Q: What does HSEsol give for the (010) surface of Cs2Tl3Cl5 [C2/m] (6.8 Å film)?
A: The ionisation energy is 5.34 eV.

Q: What does LDA give for a substitutional Br impurity at the O site (Br_O) (6-fold site) in CsNaTiO3 [Cmcm] (on 1 of 24 sublattice sites) (remark: doubtful: it includes the strain energy of another functional's geometry)?
A: The substitution energy E_sub is 4.55 eV.

Task: estimate the HSE06 result for Zn2ZrSn3O10 [Cm].
Answer: mass per unit volume 5.809 g/cm³, mean nearest-neighbor separation 2.002 Å, unit-cell edge length a 10.33 Å, lattice parameter b 3.931 Å, unit cell dimension c 10.39 Å and β angle of the conventional unit cell 90.88 deg

Task: estimate the r²SCAN result for a neutral Ir-on-Na antisite (Ir_Na) in NaCaIrH6 [F-43m] (72-atom supercell, referenced to the pure elements).
Answer: formation enthalpy 4.79 eV

Task: estimate the PBEsol+DMFT result for a neutral Al vacancy (V_Al) (next to 12 Al) in TiAl7 [Fm-3m] (32-atom supercell).
Answer: maximum long-time d-shell magnetic moment in the paramagnetic phase 0.227 μB and maximum equal-time d-shell moment 1.704 μB

Task: estimate the LDA result for MnFeCo6Ga4 [I4/mmm] (remark: doubtful: it includes the strain energy of another functional's geometry).
Answer: heat of formation -0.21 eV per atom

Q: What does MACE-MPA-0+D3(BJ) (machine-learned potential) give for a substitutional Zn impurity at the Ga site (Zn_Ga) in ordered Sc0.5Ga0.25Al0.25N [Pm] (on 1 of 4 sublattice sites)?
A: The substitution energy E_sub is 1.60 eV.

Task: estimate the vdW-DF-C09 result for Fe4Pt3Pd2 [C2/m] (remark: doubtful: it includes the strain energy of another functional's geometry).
Answer: heat of formation -0.11 eV per atom

Task: estimate the AM05 result for Li6AgPdGa4Al6 [P-62m].
Answer: N(E) within ~0.4 eV of EF 0.288 states/eV per atom

Q: What does MACE-MPA-0 (machine-learned potential) give for the (100) surface of NaO2Cl [C2/c] (11.6 Å film)?
A: The surface energy γ is 0.26 J/m².

Q: What does PBEsol give for Mg2NiS3O [Amm2]?
A: The volume per atom is 15.8 Å^3/atom.

Q: What does r²SCAN give for a neutral Y vacancy (V_Y) (site 2 of 2) in Y6Sb5Se [C2/m] (36-atom supercell)?
A: The N(E) within ~0.4 eV of EF is 0.170 states/eV per atom.

Q: What does MACE-MPA-0 (machine-learned potential) give for BaCo2B2 [I4/mmm] (remark: without LO-TO splitting)?
A: The highest Γ-point phonon frequency is 555 1/cm.

Task: estimate the PBEsol result for the (100) surface of Sc2Mn2CSi2 [I4/mmm] (3.8 Å film).
Answer: magnetic moment per atom 0.57 μB/atom

Q: What does r2SCAN+SOC give for Zr3Pd3Zn2Al [Cm]?
A: The N(E) within ~0.4 eV of EF is 0.620 states/eV per atom.

Q: What does PBEsol+SOC give for a substitutional Fe impurity at the Al site (Fe_Al) (site 3 of 3) in In3Al3P5Sb [Pm] (on 1 of 6 sublattice sites) (remark: doubtful: the moment doesn't fit the electron count, so bands are partly filled on this k-mesh)?
A: The total magnetization of the cell is 4.33 μB, the largest local magnetic moment (spin contribution) is 3.204 μB and the max. abs. orbital moment on a single atom is 0.077 μB.

Task: estimate the r²SCAN result for Si2CSn (100) [Fmm2] (5.5 Å slab).
Answer: mean nearest-neighbor separation 1.941 Å, slab thickness between the outermost nuclei 4.408 Å and shortest interatomic distance d_min 1.788 Å

Q: What does SevenNet-0+D3(BJ) (machine-learned potential) give for a substitutional Se impurity at the O site (Se_O) (site 3 of 5) in Gd3TaO7 [C2221] (on 1 of 28 sublattice sites)?
A: The substitution energy E_sub is 4.90 eV.

Task: estimate the SCAN+rVV10 result for Ti2PdIn [P4/mmm].
Answer: N(E) within ~0.4 eV of EF 1.098 states/eV per atom

Task: estimate the WC result for the (11-20) surface of TiPd4Al3 [R-3m] (4.3 Å film).
Answer: N(E) within ~0.2 eV of EF 0.741 states/eV per atom

Q: What does r²SCAN give for Na2NiCrF7 [Imma] (remark: not the ground state)?
A: The theoretical largest gap near EF is 3.053 eV and the theoretical HOMO-LUMO energy gap ΔEHL is 3.053 eV.

Task: estimate the SevenNet-l3i5+D3(BJ) (machine-learned potential) result for Sb2Te2Se3 [C2/m] (remark: doubtful: it relaxed to a cell whose proportions differ from the given one's by over 8%).
Answer: volume per atom 29.8 Å^3/atom

Q: What does PBEsol give for ordered Rb0.5K0.5MgBi [P4mm]?
A: The elastic constant C44 is 9.23 GPa, the Hill-averaged Poisson ratio is 0.242, the speed of sound (longitudinal, polycrystalline) is 2.793 km/s, the S-wave velocity of the polycrystalline material is 1.629 km/s and the Debye temperature from elastic constants is 165.8 K.

Task: estimate the LDA result for the (110) surface of YSc2Ni3 [P4/mmm] (9.0 Å film).
Answer: N(E) within ~0.2 eV of EF 0.702 states/eV per atom

Task: estimate the PBEsol result for CsVSe2 [C2/c].
Answer: N(E) within ~0.2 eV of EF 0.578 states/eV per atom, spin polarization around the Fermi energy -50.87 %, shear modulus (VRH average) 8.05 GPa, E_VRH 20.99 GPa, largest local magnetic moment (spin contribution) 0.383 μB and Hill-averaged Poisson ratio 0.305

Task: estimate the HSE06 result for the (110) surface of BeCd2O3 [Cmc21] (15.0 Å film).
Answer: surface energy γ 1.80 J/m²

Task: estimate the MS2 result for a substitutional Sb impurity at the W site (Sb_W) in WAlO4 [Cmmm] (on 1 of 4 sublattice sites) (remark: doubtful: the average over energy may be far from the value at the Fermi level itself, and can even change the other way).
Answer: N(E) within ~0.4 eV of EF 0.247 states/eV per atom

Q: What does SevenNet-l3i5 (machine-learned potential) give for AuCu3-type YbSn3 (111) (10.7 Å slab)?
A: The surface energy γ is 0.33 J/m².

Task: estimate the HSE12s+SOC result for Nb (001) [Cccm] (14.4 Å slab) (remark: doubtful: it includes the strain energy of another functional's geometry).
Answer: surface energy γ 2.24 J/m²
When Nb (Im-3m) is measured, the mean surface energy is 2.1 J/m² (high temperature, near melting point).

Q: What does WC give for a neutral Ni vacancy (V_Ni) (4-fold site) in Sr2PtNi3Sb4 [P-4m2] (30-atom supercell, referenced to the pure elements) (remark: doubtful: it includes the strain energy of another functional's geometry)?
A: The formation enthalpy is -0.20 eV.

Q: What does PBEsol give for a neutral Ga-on-Se antisite (Ga_Se) (next to 1 Ga and 3 In) in ordered In1.5Ga1.5Se4 [R-3m] (28-atom supercell)?
A: The N(E) within ~0.4 eV of EF is 0.256 states/eV per atom.

Q: What does r2SCAN+D3(BJ) give for Ta2WVS8 [Pmm2]?
A: The volume per atom is 18.7 Å^3/atom.